First-principles data

| Compound | Space group | Case | Theory | Remark | Result |
|---|---|---|---|---|---|
| TaN (tantalum nitride) | P-6m2 | Fe_{Ta} center, rich limits from the elemental reference phases or the onset of spontaneous vacancy formation, neglecting secondary compound phases | PBEsol on r2SCAN geometries | not checked against measurements | dissolution energy of Fe from bulk Fe (Ta-rich) 2.76 eV; dissolution energy of Fe from bulk Fe (N-rich) 0.10 eV |
| TiSi (titanium monosilicide) | Pnma | one He atom captured by the Ti monovacancy, He adjacent to 7 Si and 6 Ti, E_f(vacancy) included, reference states: He gas for the solute, pure Ti for the removed atom | r2SCAN+rVV10 on rescaled r2SCAN geometries | not checked against measurements | dissolution energy neglecting zero-point vibrations 4.54 eV; solution energy including r2SCAN zero-point energy 4.63 eV |
| Ti2AlC | P63/mmc | Re_{i} center | PBEsol on r2SCAN geometries | not checked against measurements | Re defect formation energy (reference: elemental bulk Re) 1.84 eV |
| single interstitial Mo atom in a-ZrSiO4 | - | charge q = +3, EF − E_VBM = Eg/2, mean of the per-cell minimum-energy sites | r2SCAN+rVV10 on r2SCAN geometries | not checked against measurements; a learned potential made the glass | formation energy in the Mo-rich limit (bulk Mo reference) 1.19 eV; incorporation energy relative to an isolated Mo atom -4.79 eV |
| HfC (hafnium carbide) | Fm-3m | W_{Hf} center, rich limits from the elemental reference phases or the onset of spontaneous vacancy formation, neglecting secondary compound phases | optB86b-vdW on r2SCAN geometries | not checked against measurements | dissolution energy of W from bulk W (Hf-rich) 1.17 eV; dissolution energy of W from bulk W (C-rich) -0.25 eV |
| OsAl | Pm-3m | Mn_{Os} center | PBEsol on r2SCAN geometries | not checked against measurements | Mn impurity formation energy, referenced to bulk Mn and bulk Os 0.16 eV |
| RhAl | Pm-3m | Au on Rh's site, rich limits set by the pure elements or spontaneous vacancies, ignoring other compounds | PBEsol on r2SCAN geometries | not checked against measurements | dissolution energy of Au from bulk Au (Rh-rich) 2.27 eV; dissolution energy of Au from bulk Au (Al-rich) 0.33 eV |
| Nb | Im-3m | K on Nb's site | optB86b-vdW on r2SCAN geometries | not checked against measurements | K defect formation energy (reference: elemental bulk K) 5.23 eV |
| Pd2Si (palladium silicide) | P-62m | Li_{Pd} center, most favorable crystallographically distinct site, rich conditions limited only by the pure elements or spontaneous vacancies, no other intermetallics or compounds included | PBEsol on r2SCAN geometries | not checked against measurements | dissolution energy of Li from bulk Li (Pd-rich) 0.03 eV; dissolution energy of Li from bulk Li (Si-rich) -1.12 eV |
| Ta5N6 | P63/mcm | Li_{i} center | optB86b-vdW on r2SCAN geometries | not checked against measurements | Li defect formation energy (reference: elemental bulk Li) -1.13 eV |
| Ti2CN | I41/amd | Ta_{i} center, alloy with ordered site occupancies | r2SCAN | not checked against measurements; it pushes an atom of Ti off its site | Ta defect formation energy (reference: elemental bulk Ta) 9.11 eV |
| amorphous InGaZnO4 network | - | one Kr atom, lowest-energy site in one cell, centered 1.2 Å from the nearest atom of the pristine glass, shortest contact Kr–O 2.70 Å | r2SCAN on r2SCAN+rVV10 geometries | not checked against measurements; a learned potential made the glass; bonds of the glass change | dissolution energy (referenced to the free gas, negative if favorable) 2.24 eV |